Computed values

* reaction HfCl4* + SiCl3* → HfCl3* + SiCl4* on HfSi(210) with Si termination (axis convention b < c < a): optB88-vdW//rev-vdW-DF2 (remark: the same calculation in rev-vdW-DF2 missed its lab check; further bonds break past the saddle; the top lies below the separated reactants or products) activation barrier from the separately adsorbed reactants 1.67 eV
* elementary step Hf(NH)Cl* + H* → Hf(NH)* + HCl* on Hf/N-terminated HfN(100): optB88-vdW//rev-vdW-DF2 (remark: the same calculation in rev-vdW-DF2 missed its lab check; freeing the products takes more than this barrier; the path's real top is probably higher; only an estimate, as no saddle converged; a reactant or product has no intact minimum) activation barrier from the separately adsorbed reactants 3.14 eV
* reaction Rh(hfac)(CO)2* + O* → Rh(CO)2* + CF3C(O)2CHC(CF3)O* on Rh(111) precovered with 7.6 O per nm², 1.57 nm² cell, hfac: hexafluoroacetylacetonate: rev-vdW-DF2 (remark: this method missed its lab check on clean surfaces' barriers; the layer rearranges into a higher form than its reference, and a lower one may exist; the layer has a lower arrangement that the search missed; the search may have missed a lower arrangement of the layer; the barrier may be too low, as DFT didn't follow the whole path; DFT didn't follow the whole path) activation barrier from the separately adsorbed reactants 1.86 eV
* step in which adsorbed CH2CHCH2 and adsorbed O react to give adsorbed CH2CCH2 and adsorbed OH on Pt(111): rev-vdW-DF2 (remark: this method missed its lab check) activation barrier from the separately adsorbed reactants 1.59 eV
* reaction Ru(C2H5)Cp(CO)2* + O* → Ru(cyclo[CCHCHCHCH])(C2H5)(CO)2* + OH* on Ru(10-11): optB88-vdW//rev-vdW-DF2 (remark: the same calculation in rev-vdW-DF2 missed its lab check) activation barrier from the separately adsorbed reactants 0.95 eV
* the reaction MoO2Br2* + SiI3* → MoO2Br* + SiBrI3* on Si-terminated hexagonal MoSi2(10-11): r²SCAN+rVV10//rev-vdW-DF2 (remark: the same calculation in rev-vdW-DF2 missed its lab check; the surface itself rearranges; an adsorbate has partly split; close to its periodic image, so may depend on the cell's size; further bonds break past the saddle) activation barrier from the separately adsorbed reactants 1.41 eV
* reaction Zr(CH3CH(CH2)CH3)Cl3* + H* → ZrCl3* + CH3CH(CH3)CH3* on Al-terminated D023-ZrAl3(110): rev-vdW-DF2 (remark: this method missed its lab check) activation barrier from the separately adsorbed reactants 0.77 eV
* conversion of adsorbed MoCl4 and adsorbed SiH3 into adsorbed MoCl3 and adsorbed SiH3Cl on Si-terminated Mo5Si3(110): RPBE//rev-vdW-DF2 (remark: a bond is so stretched that an adsorbate may be little more than its pieces; the barrier may be far too high, as the path may not begin at the reactant's lowest pose; the path may not begin at the reactant's pose) activation barrier from the separately adsorbed reactants 1.28 eV
* step in which adsorbed MoO2I2 and adsorbed Al react to give adsorbed MoO2I and adsorbed AlI on Mo(111): rev-vdW-DF2 (remark: this method missed its lab check; a bond is so stretched that an adsorbate may be little more than its pieces; the barrier may be far too high, as the path may not begin at the reactant's lowest pose) activation barrier from the separately adsorbed reactants 1.04 eV
* reaction Ir(MeCp)* + H* → Ir* + MeCpH* on Ir(100), MeCpH: 1-methylcyclopentadiene: rev-vdW-DF2 (remark: this method missed its lab check; only an estimate, as no saddle converged) activation barrier from the separately adsorbed reactants 2.01 eV
* reaction AlI3* + CuI* → AlI4* + Cu* on Al/Cu-terminated η2-CuAl(001) (axes b < c < a): optB88-vdW//rev-vdW-DF2 (remark: the same calculation in rev-vdW-DF2 missed its lab check; only an estimate, as no saddle converged; further bonds break past the saddle) activation barrier from the separately adsorbed reactants 1.02 eV